| Crystal | Space group | System | Functional | Result |
|---|---|---|---|---|
| Sc₂AuGa₃ intermetallic | No. 156 | neutral Sc interstitial (Scᵢ), supercell size: 36 atoms | PBEsol | near-Fermi-level density of states (DOS, window half-width ≈ 0.4 eV) 0.425 states/eV per atom |
| Sc₂ZnGa intermetallic | No. 123 | Al on the Ga site (Al_Ga), on 1 of 8 sublattice sites | r²SCAN | near-Fermi-level density of states (DOS, window half-width ≈ 0.4 eV) 0.580 states/eV per atom |
| ZrTiTa₂Si₈ (zirconium titanium tantalum silicide) | No. 38 | - | r²SCAN+SOC | near-Fermi-level density of states (DOS, window half-width ≈ 0.4 eV) 0.389 states/eV per atom |
| TiNbWN₃ (titanium niobium tungsten nitride) | No. 156 | neutral N vacancy defect (v_N) (next to 3 Nb and 3 Ti), supercell size: 24 atoms | WC | near-Fermi-level density of states (DOS, window half-width ≈ 0.4 eV) 0.406 states/eV per atom |
| CaPtGa intermetallic | No. 187 | neutral Pt on the Ga site (Pt_Ga), supercell size: 36 atoms | r²SCAN | near-Fermi-level density of states (DOS, window half-width ≈ 0.4 eV) 0.499 states/eV per atom |
| Pt₃Cu₄ intermetallic | No. 146 | - | r²SCAN+SOC | near-Fermi-level density of states (DOS, window half-width ≈ 0.4 eV) 0.622 states/eV per atom |
| Ti₂Pd₃Te₈Se₂ | No. 156 | Zr on the Ti site (Zr_Ti) (next to 3 Se and 3 Te), on 1 of 6 sublattice sites | r²SCAN+SOC | near-Fermi-level density of states (DOS, window half-width ≈ 0.4 eV) 0.545 states/eV per atom |
| TiMoCoAl | F-43m | - | PBEsol | near-Fermi-level density of states (DOS, window half-width ≈ 0.4 eV) 1.205 states/eV per atom; spin polarisation near the Fermi level 0.89 %; max. atomic spin moment ms 1.231 μ_B |